| crystal | space group | case | method | result | experiment |
|---|---|---|---|---|---|
| monoclinic Si4GeC2Sn | Pm | +1.5% biaxial strain in the (100) plane | SevenNet-0 (machine-learned potential) | atomic volume 16.4 Å^3/atom | - |
| CuInSe2 (copper indium selenide) | - | 2D slab | GGA-PBE | electron affinity (EA) 4.25 eV | - |
| orthorhombic SnGeSi | Imm2 | +1.6% biaxial strain in the (100) plane | GGA-PBE | electronic DOS in a window of about ±0.2 eV centered on the Fermi energy 0.107 states/eV per atom; E(ε) − E(0) 4.932 meV per atom; average of the two in-plane principal stresses (tension taken as positive) 1.749 GPa | - |
| rutile TiO2 | - | +2% uniaxial strain along [100] | revPBE | calculated band gap Eg 1.84 eV | unstrained TiO2 (rutile, P42/mnm): band gap = 3.0 eV (direct) |